MgZr4In5 in P4/mmm
functional: DFT-LDA
remark: doubtful: it includes the strain energy of another functional's geometry
formation energy: -0.3 eV per atom

Ba2ScBiPb2O9 in Cmmm, no. 65, using the Ba2ScBiTi2O9 cell parameters
functional: DFT (PBEsol)
electron effective mass: 0.45 electron masses

Bi2CN2O2 in P-3m1, no. 164, ε_biax = -2.4% in the (10-10) plane
functional: BEEF-vdW
volume: 16 Å³ per atom

NaCl3 in R-3m, no. 166
functional: DD-r²SCANH
calculated smallest direct gap: 5.271 eV

ZrTaAu8 in P4/m, no. 83
functional: MACE-MPA-0 (machine-learned potential)
formation energy: -0.2 eV per atom

Rb2InGaAs2O in Cm, no. 8, under 4 GPa pressure
functional: HSE06 hybrid DFT
longest distance from Rb to its first shell of neighbours: 2.972 Å
change in volume: -10.30 %

AlInSi2S6 in P312
functional: HSE06+D3
volume: 21 Å³ per atom

Mn3GaVSe8 in R3m, no. 160, ε_biax = -0.5% in the (0001) plane
functional: DFT (PBEsol)
remark: doubtful
density of states within about 0.4 eV of the Fermi level: 0.454 states/eV per atom
spin polarisation near the Fermi level: -34.34 %
largest spin moment on one atom: 2.050 μB
energy relative to the unstrained cell: 0.403 meV/atom
mean in-plane stress, positive in tension: -0.737 GPa